DFT results

According to r2SCAN meta-GGA, Sn2MnO6 (space group P4_2/mnm, No. 136) has a bulk modulus of 219 GPa. At the r2SCAN meta-GGA level, CaLi2SiSe4 (space group I-42m, No. 121) shows a formation energy of -1.33 eV/atom. According to r2SCAN+U, V3P4O16 (space group P2_1/c, No. 14) has a shear modulus of 37 GPa and a Young's modulus of 90 GPa. According to r2SCAN meta-GGA, AlMg2CuSe4 (space group I-42m, No. 121) has a magnetic moment of 0.00 μB/atom. At the r2SCAN+U level, Ni5P4O16 (space group P-1, No. 2) shows a density of 3.91 g/cm³ and an energy above competing phases of 76 meV/atom. At the HSE06 hybrid DFT level, ordered Sr0.5Ca0.5Al2O4 (space group Imm2, No. 44) shows a calculated least direct gap of 6.34 eV and a calculated band gap with spin-orbit coupling of 6.04 eV. According to r2SCAN+DMFT at 600 K, Ir2Ba3O7 (space group I4/mmm, No. 139) has a magnetic ions' share of the states at the poorer edge of the gap by DMFT, taken as 0 if there is no gap or a wide band sets it of 0.00 %. At the evGW0 from r2SCAN level, ordered Sc0.25Al0.75N (space group Amm2, No. 38) shows a least direct gap by evGW0 of 5.16 eV. According to r2SCAN meta-GGA, Nb5BaK4O15 (space group C2/m, No. 12) has a shear modulus of 120 GPa and a Young's modulus of 298 GPa. At the r2SCAN meta-GGA level, GeV4Se4S4 (space group F-43m, No. 216) (remark: the magnetic order is undecided) shows a largest atomic moment of 1.37 μB and a magnetisation of 0.00 T. At the diffusion Monte Carlo on cohesion (with LDA's fixed nodes) level, AlSiCN (space group Pmn2_1, No. 31) shows a cohesive energy by diffusion Monte Carlo of 6.10 eV per atom. At the r2SCAN+rVV10 level, MgHgTe2 (space group Pmn21) shows a density of 5.86 g/cm³, an energy above competing phases of 12 meV/atom and a cohesive energy of 2.47 eV/atom. At the DFT (PBEsol) level, GaCo2YC (space group Cmcm, No. 63) shows a formation energy of -0.44 eV/atom. According to r2SCAN meta-GGA, In9Cu4Nd11 (space group Cmmm, No. 65) has a density of 7.58 g/cm³, an energy above competing phases of 0 meV/atom and a states at Fermi level of 0.67 per eV per atom. At the r2SCAN meta-GGA level, the Ru2Ge3(112) surface (space group P-4c2, No. 116) shows a surface energy of 1.77 J/m2. According to r2SCAN+U, TaMnCa2O6 (space group P2_1/m, No. 11) has a volume of 11.8 Å³/atom. According to r2SCAN meta-GGA, the Tl2Au7(11-20) surface (space group R-3m, No. 166) has a work function of 4.20 eV. At the a fit to the RPA's screening (on r2SCAN's bands) level, ordered In1.5Ga0.5O3 (space group R-3, No. 148) shows an inverse range of the screening of 1.41 Å⁻¹. At the r2SCAN meta-GGA level, Mg7Al22O40 (space group Cm) shows a magnetic moment of 0.00 μB/atom. At the r2SCAN meta-GGA level, Zr21S8 (space group I4/m) shows a density of 6.28 g/cm³, an energy above competing phases of 12 meV/atom, a cohesive energy of 5.96 eV/atom and a states at Fermi level of 0.72 per eV per atom. At the r2SCAN meta-GGA level, Na2MgS2O8 (space group P-3, No. 147) shows a shear modulus of 25 GPa and a Young's modulus of 66 GPa. At the r2SCAN meta-GGA level, Na3B2H8 (space group R-3m, No. 166) shows a volume of 12.1 Å³/atom. At the r2SCAN meta-GGA level, Sc3Sb2S (space group P-3m1, No. 164) shows a shear modulus of 48 GPa and a Young's modulus of 120 GPa. According to derived from r2SCAN and from the RPA on the volume (on r2SCAN's orbitals), Ca3SbN (space group Pm-3m) has a shrinkage by the RPA of 0.2 %. According to r2SCAN+rVV10, CaKCl3 (space group Pm-3m, No. 221) has a volume of 30.0 Å³/atom. According to HSE06 hybrid DFT, Cs2Te2 (space group Pbam, No. 55) has a calculated least direct gap of 1.92 eV. According to r2SCAN meta-GGA, the (20-21) surface of ScCuSi (space group P-62m) has a surface energy of 1.67 J/m2. According to r2SCAN meta-GGA, the InPd2Sr(10-12) surface (space group P6_3/mmc, No. 194) has a surface energy of 0.90 J/m2. According to r2SCAN+U, MgNi4O9 (space group P2/c, No. 13) has a calculated band gap of 0.31 eV. According to OFR2, L21 GaTiFe2 has a magnetic moment of 0.22 μB/atom. At the r2SCANh level, mullite-type Fe4Bi2O9 shows a band gap by r2SCANh of 3.02 eV and an excess of the least direct gap over the band gap by r2SCANh of 0.00 eV. Experiment gives it an optical gap of 2.13 eV (mullite-type, powder, direct transition, calcined above 873 K, diffuse reflectance). At the r2SCAN meta-GGA level, the (21-32) surface of K3BrCl2 (space group P-3m1) shows a surface energy of 0.23 J/m2.